GFN1-xTB (tight binding) predicts that AlGa3SbP3 (R3m) has an atomic volume of 23 Å3/atom.